{"compound": "anti-CdI2-type OTi₂", "space_group": "P3̄m1", "system": "substitutional P impurity at the O site (P_O), 1 in 9", "method": "MACE-MPA-0 (machine-learned potential)", "ΔE_sub [eV]": 4.0}
{"compound": "CuHg₂GaS₄ (copper mercury gallium sulfide)", "space_group": "I4̄", "system": "substitutional In impurity at the Hg site (In_Hg) (site 1 of 2), 1 in 8", "method": "r²SCAN", "ΔE_sub [eV]": -0.3}